With hybrid DFT (HSE06), we obtain for a neutral tellurium antisite on the antimony site (Te_Sb) (site 2 of 2) in Al5Sb3Te3 (Pmm2) (cell size N_atoms = 44) a computed widest band gap in the vicinity of the Fermi level of 1.383 eV and a computed highest occupied to lowest unoccupied eigenvalue gap of 0.000 eV. With DFT (r2SCAN), we obtain for a neutral Ir vacancy in IrCu3 (P63/mmc) (24-atom cell) a near-Fermi-level density of states (DOS, window half-width ≈ 0.4 eV) of 0.791 states/eV per atom. Calculations on a neutral Sc-on-La antisite (site 1 of 2) in La3Y2ScTe6 (C2/m) (36-atom cell, from the pure elements) with TM (remark: doubtful: it includes the strain energy of another functional's geometry) yield a ΔE_f of 1.56 eV. With BLYP, we obtain for the (11-20) Mo2CrCN2 surface (P-6m2) (slab thickness = 5.6 Å) (remark: doubtful: it includes the strain energy of another functional's geometry) a surface energy of 2.07 J/m2. With DFT (r2SCAN), we obtain for Ni4Co4Ti (I4/mmm) (remark: doubtful: it includes the strain energy of another functional's geometry) an E_f of -0.10 eV per atom. Calculations on a neutral Hf vacancy in HfTa2Si2 (P4/mbm) (30-atom cell, from the pure elements) with DFT-PBEsol yield a ΔE_f of 3.65 eV. Calculations on the (010) surface of HfCo6Zn5 (Cmmm) (18.2 Å film) with hybrid DFT (HSE06) (remark: doubtful: the cells may be in different spin or electronic states, so their differences needn't come from the stated change) yield a near-Fermi-level density of states (DOS, window half-width ≈ 0.2 eV) of 0.435 states/eV per atom. With DFT (r2SCAN), we obtain for a neutral vacancy on the silver sublattice (V_Ag) in Al3AgTi2 (Amm2) (cell size N_atoms = 36) a near-Fermi-level density of states (DOS, window half-width ≈ 0.4 eV) of 0.544 states/eV per atom, a spin polarisation near the Fermi level of -7.71 %, a net μ_spin per cell of 4.943 μ_B and a maximum site-projected spin moment of 0.636 μ_B. With hybrid DFT (HSE06), we obtain for a neutral vacancy on the zinc sublattice (V_Zn) (8-fold site) in Al2Zn9Y3 (C2/m) (cell size N_atoms = 28) a near-Fermi-level density of states (DOS, window half-width ≈ 0.4 eV) of 0.418 states/eV per atom. Calculations on a neutral vacancy on the magnesium sublattice (V_Mg) in Cu6MgSi2 (P4/mmm) (cell size N_atoms = 36) with DFT (r2SCAN) yield a near-Fermi-level density of states (DOS, window half-width ≈ 0.4 eV) of 0.294 states/eV per atom. With v2-sregTM, we obtain for MoZr5 (P4/mmm) a near-Fermi-level density of states (DOS, window half-width ≈ 0.2 eV) of 1.585 states/eV per atom. With MS-B86bl, we obtain for the (010) RbO2F2 surface (C2/m) (slab thickness = 8.8 Å) (remark: doubtful: it includes the strain energy of another functional's geometry) a surface energy of 0.10 J/m2.